C16H12Br2F2S2 [P-1] by r²SCAN+rVV10 => electron effective mass for density of states calculations 1.6 m_e, CB effective density of states at 300 K 4.9e+19 cm^-3, energy separation to the next conduction band 0.03 eV, effective mass of a hole (m*<sub>h</sub>) 6.0 m_e, valence-band density-of-states effective mass 8.5 m_e, effective density of states at the valence band edge at 300 K 6.3e+20 cm^-3